First-principles data

Task: estimate the DFT (LDA) result for the MgAg (11-20) surface [R-3m] (4.5 Å film).
Answer: surface energy 1.05 J/m²

Q: What does PW91 give for the ordered In0.5Ga0.5N (11-20) surface [R3m] (6.8 Å film) (remark: doubtful: it includes the strain energy of another functional's geometry)?
A: The surface energy is 1.30 J/m².

Q: What does PW91 give for the CSi3 (11-20) surface [P3m1] (6.8 Å film) (remark: doubtful: it includes the strain energy of another functional's geometry)?
A: The surface energy is 0.69 J/m².

Q: What does DFT-PBEsol give for the ScInAlN3 (11-20) surface [P3m1] (6.2 Å film)?
A: The surface energy is 2.10 J/m².

Q: What does MACE-MPA-0 (machine-learned potential) give for the (001) surface of thenardite (disodium sulfate) (6.2 Å film)?
A: The surface energy is 0.34 J/m².

Task: estimate the DFT (LDA) result for the Nowotny–Juza LiMgAs (110) surface (11.0 Å film) (remark: doubtful: it includes the strain energy of another functional's geometry).
Answer: surface energy 0.79 J/m²

Q: What does DFT-PBE give for the MnP-type nickel monosilicide (100) surface (10.3 Å film)?
A: The surface energy is 2.08 J/m².

Q: What does DFT-PBE give for the (100) surface of B19 TiPt [Pmma] (4.6 Å film)?
A: The surface energy is 1.73 J/m².

Task: estimate the MACE-MPA-0 (machine-learned potential) result for the HfCoNiSi2 (100) surface [I-4m2] (5.5 Å film).
Answer: surface energy 2.20 J/m²

Q: What does MACE-MPA-0 (machine-learned potential) give for the WMo2 (0001) surface [P-3m1] (5.4 Å film)?
A: The surface energy is 3.24 J/m².

Q: What does PET-OMat-S (machine-learned potential) give for the CoNiB2 (010) surface [Amm2] (7.3 Å film)?
A: The surface energy is 2.74 J/m².

Task: estimate the DFT-PBE result for the (11-20) surface of B2NP [R3m] (7.3 Å film).
Answer: surface energy 0.48 J/m²